First-principles data

At the DFT (r2SCAN) level, BaSr2MgAs2O [I4mm] shows a calculated minimum direct band gap of 1.579 eV. At the hybrid DFT (HSE06) level, Al4ZrTiO10 [Amm2] shows a calculated minimum direct band gap of 5.026 eV. According to HSE06+D3, Mg2Ga2S5 [P-3m1] ((0001) in-plane biaxial strain of +2%, no out-of-plane cell relaxation) has a calculated minimum direct band gap of 2.202 eV, a ΔE vs. the undeformed cell of 7.303 meV atom⁻¹ and a mean in-plane stress (negative in compression) of 2.925 GPa. At the GW (G0W0@HSE06) level, Hf2Pt2GaBi [P-4m2] shows a calculated minimum direct band gap of 0.808 eV. According to optB86b-vdW, CO2 [P42/mnm] has a calculated minimum direct band gap of 6.928 eV. According to DFT-LDA, CsK2InBr4 [I4/mmm] has a calculated minimum direct band gap of 2.624 eV. At the hybrid DFT (HSE06) level, ordered Cs0.5K0.5GeH3 [Pm] (using the RbKGe2H6 cell parameters) shows a calculated minimum direct band gap of 3.290 eV, a G_Hill of 6.86 GPa, a Hill Young's modulus E_H of 17.81 GPa, a Poisson's ratio (Hill) of 0.298, an aggregate compressional wave velocity V_P of 2.861 km s⁻¹ and a polycrystalline transverse sound velocity of 1.535 km s⁻¹. According to hybrid DFT (HSE06), SrSc2S3O [Cmc21] has a calculated minimum direct band gap of 2.142 eV. According to rSCAN, SrO2 [I4/mmm] (external pressure of 9 GPa) has a calculated minimum direct band gap of 3.337 eV. According to MN12-SX, ordered Cs0.5K0.5BaSb [P-6m2] has a calculated minimum direct band gap of 0.964 eV. According to hybrid DFT (HSE06), VCoNiSi3 [R3m] has a calculated minimum direct band gap of 1.374 eV and an optical transition energy (median) of 3.059 eV. At the rSCAN level, ZnTiF6 [R-3] shows a calculated minimum direct band gap of 4.564 eV. According to SCAN, RbBe4As2P [C2/m] has a calculated minimum direct band gap of 1.093 eV. At the DFT (PBEsol) level, CdAl2O4 [Imma] shows a calculated minimum direct band gap of 2.090 eV. According to rVV10, C10H6N2O4 [P-1] (external pressure of 4.5 GPa) (remark: doubtful: the cell isn't fully relaxed) has a calculated minimum direct band gap of 1.664 eV. According to HSEsol, Y3TaO7 [Cmcm] (-3% biaxial strain in the (010) plane) has a calculated minimum direct band gap of 4.835 eV. At the TM level, Mg2ScVO6 [R3] shows a calculated minimum direct band gap of 2.397 eV. At the hybrid DFT (HSE06) level, LuAlO3 [R3m] shows a calculated minimum direct band gap of 6.264 eV, a directional harmonic mean hole mass ⟨1/m_h*⟩⁻¹ of 0.831 m_e and an optical transition energy (median) of 11.61 eV. At the hybrid DFT (HSE06) level, Ca4Sb2S [I-42d] (+0.5% (001) biaxial strain) shows a calculated minimum direct band gap of 1.774 eV, a ΔE vs. the undeformed cell of 0.389 meV atom⁻¹ and a mean in-plane stress (negative in compression) of 0.493 GPa. At the HSE12s level, ordered RbPbP0.5As0.5 [P3m1] shows a calculated minimum direct band gap of 0.886 eV. At the r²SCANh level, C2I4O2Pt2 [C2/c] (-2.25% (001) biaxial strain) shows a calculated minimum direct band gap of 2.479 eV. At the HSE06+D3 level, p-chloranil (C6Cl4O2) ((001) in-plane biaxial strain of +4.5%, no out-of-plane cell relaxation) shows a calculated minimum direct band gap of 2.710 eV, a ΔE vs. the undeformed cell of 1.848 meV atom⁻¹ and a mean in-plane stress (negative in compression) of 0.470 GPa. At the TASK level, C14H14N4O6 [P-1] (external pressure of 6 GPa) shows a calculated minimum direct band gap of 2.586 eV. At the r²SCAN+D3(BJ) level, C18H14O2Se2 [P-1] (external pressure of 4 GPa) shows a calculated minimum direct band gap of 0.929 eV.